Formula & Symmetry & Case & Method & Remark & Result \\
\hline
h-BN & P63/mmc & O on N's site next to a vacancy of B, at the measured lattice, charge -1, spin 1/2, about C2v symmetry, nucleus: B with 3 N at 1.40 to 1.49 Å, 1.4 Å from the atom with the most spin, mean of 2 alike & HSE06 & - & ¹¹B quadrupolar coupling constant C_Q 3.41 MHz; asymmetry of the EFG tensor 0.41; site spin magnetisation (Voronoi-cell integration) 0.011 electrons; s-orbital spin population in the atom's PAW sphere 0.002 electrons; integrated p spin density inside the atomic PAW sphere 0.003 electrons \\
trifluoroacetylacetone (enol) adsorbed on bare monoclinic HfO2(-111) & - & coverage 0.76 per nm², reacted: split into C5H4O2F3 (on Hf) and H (on O), 1 O-H bond opened & ωB97M-V//r2SCAN+rVV10 & not checked against measurements; other products may be lower & reactive adsorption energy relative to the gas-phase molecule (negative = exothermic) -3.24 eV \\
AlN(10-10), with one NH2 on each top Al and one H on each top N & - & Cl atom (bonded to Zr; one of 4 alike) of intact adsorbed ZrCl4, coverage 1.08 per nm² & HSE06 ΔSCF on r2SCAN+rVV10 geometries & not checked against measurements & Cl 2p3/2 binding energy shift relative to Cl bonded to Zr in gas-phase ZrCl4 -3.54 eV \\
diamond cubic Si & Fd-3m & Au on Si's site next to interstitial Na, net spin 0 μB at charge 0 and 1 μB at charge -1, in a metastable form at charge 0 & r2SCAN + one-dimensional multiphonon theory with HSE06 coupling & the spin is unsure; a lower electronic state was found; the carrier changes its orbital on the way; other routes probably dominate; such values missed their lab check badly, and real capture can be far faster & electron capture cross section by direct multiphonon emission at 300 K for the defect in charge state 0 1.1e-16 cm² \\
SrO & Fm-3m, cubic & brittle cleavage parallel to the (210) crystallographic plane, cut between atomic planes 1.15 Å apart, with Sr and O outermost on both sides & r2SCAN & on a k-mesh that may miss the band edges & computed band gap at a rigid opening of 0.15 Å 3.76 eV; computed band gap at a rigid opening of 0.3 Å 3.71 eV; computed band gap at a rigid opening of 0.45 Å 3.66 eV; computed band gap at a rigid opening of 0.6 Å 3.62 eV; computed band gap at a rigid opening of 0.8 Å 3.55 eV; computed band gap at a rigid opening of 1.05 Å 3.47 eV \\
the gas-phase protolysis VCl4 + H2O2 → V(OOH)Cl3 + HCl & - & - & transition-state theory with Eckart tunneling on r2SCAN-D4//ωB97X-D3(BJ) & the same calculation in ωB97M-V missed its lab check on rates & decadic logarithm of the reaction rate constant in cm³ per molecule per second at 100 °C in the high-pressure limit -14.7; decadic logarithm of the reaction rate constant in cm³ per molecule per second at 200 °C in the high-pressure limit -14.6; decadic logarithm of the reaction rate constant in cm³ per molecule per second at 300 °C in the high-pressure limit -14.4; decadic logarithm of the reaction rate constant in cm³ per molecule per second at 400 °C in the high-pressure limit -14.3 \\
bare Ru(0001) & - & band of the symmetric C-H stretch of CH3 bonded to C (one mode per cell) at the reacting site after the step EtSH → SEt* + H* (EtSH dissociates at a bond to H), 1.0 nm² cell & rev-vdW-DF2 & not checked against measurements; the product may have lower forms & infrared intensity per cell for polarization perpendicular to the surface 4.2 km/mol \\
vacant O site near the interface of the HfO2/SiO2 stack on the (110) face of Si & - & 0.3 Å into the amorphous SiO2 from interface 2, the first interface of SiO2 with HfO2, at a site bonded to 1 Hf + 1 Si, Fermi level at the VBM of Si, against O2 molecules & HSE06 & one site in one model; not checked against measurements & defect formation energy in charge state 0 5.39 eV \\
gaseous BCl2(NMe2) & - & name: dichloro(dimethylamino)borane & binary-encounter-Bethe (BEB) theory on G0W0 levels//ωB97X-D3(BJ) & not checked against measurements & k_iz (Maxwellian, T_e = 2 eV) 3e-16 m³/s; k_iz (Maxwellian, T_e = 3 eV) 2.8e-15 m³/s; k_iz (Maxwellian, T_e = 5 eV) 2e-14 m³/s; k_iz (Maxwellian, T_e = 10 eV) 1.1e-13 m³/s \\
corundum (Al2O3) & - & point defect F_O, net spin 1 μB at charge 0 and 0 μB at charge -1 & r2SCAN & one charge is never the lowest (negative U); it has rearranged away from the named sites; such values missed their lab check & ΔE_rel at q = 0, initial geometry q = -1 2.64 eV \\
diamond (C) & - & (Al_C + Be_C) complex, charge 0, spin 1/2, about Cs symmetry, nucleus: C with 4 C at 1.53 to 1.55 Å, 2.41 Å from the atom with the most spin & r2SCAN on HSE06 geometries & in a test radical the isotropic part was over 25% off the all-electron value & A_iso(¹³C) 17.1 MHz; anisotropic ¹³C HFC A_aniso (A∥ = A_iso + 2A_aniso) 4.23 MHz \\
slab model of the tetragonal Hf0.5Zr0.5O2 (101) surface (P42/nmc, free-standing, 8 cation layers) & - & indexed on a 3.6 × 3.6 × 5.2 Å cell, Hf and Zr in alternate planes, with 4 × (O replaced by 2 F) on each face per 45 Å² cell & r2SCAN+rVV10 & not checked against measurements; it may have no barrier to the lower form; only metastable & abs. IP polar displacement, cations vs. anions, film center 0.029 angstrom; magnitude of the cation off-centring relative to the anions, perpendicular to the surface, at the centre of the film 0.001 angstrom \\
bare rhodium (111) substrate & - & band of the antisymmetric C-H stretch of CH3 bonded to Al (2 modes per cell) at the reacting site before the step Cl* + AlMe2* → AlMe2Cl (earlier: AlMe2Cl monomer dissociates at its bond to Cl), 1.0 nm² cell & rev-vdW-DF2 & such values missed their lab check in r2SCAN+rVV10 & intensity-weighted band center in the harmonic approximation 3018 cm-1 \\
OH adsorbed on Mo(321) with a precoverage of 1.2 C6H6 nm⁻² & - & 1.67 nm² cell & optB88-vdW//rev-vdW-DF2 & the same calculation in rev-vdW-DF2 missed its lab check on clean surfaces & E_f (vs. H2O(g), H2(g)) -1.80 eV \\
undercoordinated Si site (three C neighbors, one dangling bond) to which Cl has been added near the boundary between Al2O3 and 4H-SiC(0001) & - & 0.9 Å into the 4H-SiC from interface 1, the Si face, (0001), of 4H-SiC against Al2O3 & HSE06 & one site in one model; the site was built around H, so may be tight; a lower structure may be missing; not checked against measurements & passivation energy (negative if exothermic) relative to molecular Cl2, for E_F at the 4H-SiC mid-gap -1.28 eV; reaction energy for defect + HCl → passivated defect + 1/2 H2 (negative if exothermic), Fermi level at midgap of 4H-SiC -0.30 eV \\
a-In–Ga–Zn–O with cation ratio In:Ga:Zn = 5:1:3 & - & Zn atom (bonded to 3 O; to 4 O without the defect; 3.60 Å from the defect) at interstitial H (charge -1; as a hydroxyl; nearest metals In at 2.3 Å, Zn at 2.5 Å, In at 2.5 Å, In at 2.7 Å and Zn at 3.0 Å) & r2SCAN & such values missed their lab check; a learned potential made the glass; metals trap two of the electrons, and in HSE06 such forms are almost never as stable as charge +1; includes a lasting rearrangement of the glass & C_Q(⁶⁷Zn) 19.6 MHz; asymmetry η_Q of the quadrupole coupling tensor 0.85 \\
SiH4 on Si-terminated PtSi(011) (cell axes b < a < c) pre-covered with 6.3 Cl/nm² & - & 1.58 nm² cell & optB88-vdW//rev-vdW-DF2 & the same calculation in rev-vdW-DF2 missed its lab check on clean surfaces & surface binding energy of the adsorbate, E_b (negative if bound) -0.26 eV; change in adsorption energy relative to the clean surface (positive = weaker binding) 0.02 eV \\
β-Si3N4 (0001) with surface densities of 6.0 nm⁻² for OH and 6.0 nm⁻² for NH & - & surface O atom (bonded to Si, and to Zr of the adsorbate; accepting 2 H bonds from N; level with the adsorbate-free surface's top heavy atom) beside reacted Zr(NMe2)4 (turned into C8H25N4Zr (with H from the slab, on O)), coverage 0.67 per nm² & HSE06 ΔSCF on r2SCAN+rVV10 geometries & its lab check passed, but had no case like this; the surface is metastable, as it has a lower form; other products may be lower & E_B(O 1s) (adsorbate-free surface E_vac = 0, calibrated to one experimental line) 535.87 eV \\
GaN & - & (In_Ga + Li_i) complex, charge +1, atom: In with 4 N at 2.10 to 2.12 Å, part of the defect & PBEsol ΔSCF on r2SCAN geometries & such values missed their lab check, which had only other elements & In 3d core-level shift with respect to In_Ga in the 0 charge state 0.40 eV \\
a-In–Ga–Zn–O with cation ratio In:Ga:Zn = 2:1:2 & - & In atom (bonded to 5 O at 2.11 to 2.26 Å), defect-free, quenched sample 5 & r2SCAN & such values missed their lab check, which had only other elements; a learned potential made the glass & ¹¹⁵In nuclear quadrupole coupling constant (C_Q) 247 MHz; asymmetry η_Q of the quadrupole coupling tensor 0.57 \\
thermal ALD of CoAl on Al/Co-terminated CoAl(110) from Co(tmeda)Cl2, then AlH(CH3)2 & - & doses: 10 Pa for 2 s then 100 Pa for 10 s, with 5 s purges, tmeda: tetramethylethylenediamine & a mean-field microkinetic model on optB88-vdW//rev-vdW-DF2 (worse than guessing on published processes) & this model missed its lab check; the model has no sink for the precursor's carbon, so any that stays limits growth; no growth of CoAl, with solid C favoured; that may be false, as this functional puts deposition too far uphill & net growth per cycle (GPC) of Al at 100 °C 0.00 atoms/nm²; net growth per cycle (GPC) of Co at 100 °C 0.00 atoms/nm² \\
amorphous InGaZnO4 of low density (5.24 g/cm³) & - & Ga atom (neighbours O at 1.82, 1.84, 1.84 and 1.87 Å; nearest metal Ga at 3.08 Å; 4.58 Å from the defect) at an O vacancy holding one H (charge 0; as H on metal; the missing O was bonded to 1 In, 1 Ga and 1 Zn; nearest metals In at 1.5 Å, Ga at 1.8 Å, Zn at 2.2 Å, Zn at 3.4 Å and Zn at 3.5 Å) & LAK on r2SCAN geometries & not checked against measurements; a learned potential made the glass; the isotropic part lacks core polarization; this form is never the stable one in HSE06 & ⁶⁹Ga Fermi-contact hyperfine constant 77.6 MHz; smallest-magnitude principal value of the ⁶⁹Ga hyperfine tensor 73.6 MHz; principal ⁶⁹Ga HFCC (middle in magnitude) 74.0 MHz; gallium-69 principal hyperfine parameter A of largest magnitude 85.1 MHz \\
elementary step Mo(NH)(PF3)* → MoN(PF3)* + H* on β-Mo2N(001) (Mo/N termination) & - & - & harmonic transition-state theory on rev-vdW-DF2 & this method missed its lab check on barriers & log10 of the forward rate coefficient in s⁻¹ at 200 °C 0.4 \\
a-In–Ga–Zn–O with cation ratio In:Ga:Zn = 2:1:3 & - & Zn atom (bonded to 4 O; 3.56 Å from the defect) at interstitial H (charge +1; as a hydroxyl; nearest metals Ga at 2.4 Å, Zn at 2.6 Å, Zn at 2.7 Å, In at 2.7 Å and Ga at 3.0 Å) & HSE06 on r2SCAN geometries & such values missed their lab check; a learned potential made the glass & C_Q(⁶⁷Zn) 21.6 MHz \\
carbon at a Σ3 (110) twist grain boundary in body-centered cubic tungsten & - & interstitial, 2.35 solute atoms per nm² & r2SCAN & - & d_min(C-W) 2.04 angstrom; q_Bader(C solute) -1.73 e; increase in normal expansion over the pure, solute-free grain boundary 0.10 angstrom \\
clean TiN(100) surface & - & ordered monolayer of the carboxylic acid C12H24O3 (R-COOH → RCOO* + ½ H2, R = 11-hydroxyundecyl), 3.74 molecules per nm², 1 per cell & BEEF-vdW on rev-vdW-DF2 geometries & not checked against measurements & grafting energy per molecule from the vapour onto the ungrafted surface (favourable when negative) -2.89 eV; work function Φ of the uncoated substrate 3.15 eV \\
single Cl adatom on clean InAs(110) & - & - & HSE06+D3(BJ)//r2SCAN+rVV10 & not checked against measurements; the program warned about an electronic state & adatom adsorption energy, E_ads = E(slab+atom) − E(slab) − E(atom) -2.244 eV \\
SiH2I adsorbed on Co/Si-terminated CoSi(100) precovered with 0.6 iPr-dad per nm² & - & 1.56 nm² cell, iPr-dad: 1,4-diisopropyl-1,4-diazabutadiene & r2SCAN+rVV10//rev-vdW-DF2 & the same calculation in rev-vdW-DF2 missed its lab check on clean surfaces; the slab's lower magnetic state isn't used & energy of formation from SiH4(g), HI(g) and H2(g) -3.17 eV \\
a-In–Ga–Zn–O with cation ratio In:Ga:Zn = 2:3:1 & - & Ga atom (bonded to 4 O; 2.79 Å from the defect) at an O vacancy holding one H (charge +1; as H on metal; the missing O was bonded to 1 In and 2 Ga; nearest metals Ga at 1.6 Å, In at 2.5 Å, Ga at 2.8 Å, Ga at 2.8 Å and In at 3.2 Å) & r2SCAN & not checked against measurements; a learned potential made the glass; includes a lasting rearrangement of the glass; without the cell's charged background, about 0.2 eV higher per unit of positive charge; with the core hole its sign may differ & initial-state chemical shift of the Ga 1s binding energy from its mean in the defect-free film 0.10 eV; initial-state ΔBE(Ga 1s) vs. the same atom without the defect -0.19 eV \\
missing oxygen atom in the amorphous In2O3 network & - & 180-atom sample no. 2 & HISS + transition-state theory with r2SCAN prefactors & a learned potential made the glass; not checked against measurements; corrected for the glass's own relaxation & log10 of the defect diffusion coefficient in cm²/s for charge state +2 at 100 °C -21.0; log10 of the defect diffusion coefficient in cm²/s for charge state +2 at 200 °C -16.6; log10 of the defect diffusion coefficient in cm²/s for charge state +2 at 300 °C -13.8; log10 of the defect diffusion coefficient in cm²/s for charge state +2 at 400 °C -11.8 \\
reactant-side complex (gas-phase protolysis, Rh(CH3O)2Cl + CH3OH → Rh(CH3O)3 + HCl) & - & singlet & ωB97M-V//ωB97X-D3(BJ) & not checked against measurements & relative enthalpy ΔH at 298 K (isolated reactants taken as zero) -67.5 kJ/mol \\
a-InZnO (In:Zn = 1:1) & - & O atom (bonded to 2 In and 1 Zn; 3.46 Å from the defect) at an O vacancy (charge +2; the missing O was bonded to 1 In and 3 Zn; nearest metals In at 1.9 Å, Zn at 2.2 Å, Zn at 2.6 Å, Zn at 3.0 Å and Zn at 3.3 Å) & r2SCAN & not checked against measurements; a learned potential made the glass; includes a lasting rearrangement of the glass; without the cell's charged background, about 0.2 eV higher per unit of positive charge; with the core hole its sign may differ & initial-state chemical shift of the O 1s binding energy from its mean in the defect-free film -0.38 eV; initial-state ΔBE(O 1s) vs. the same atom without the defect 0.27 eV \\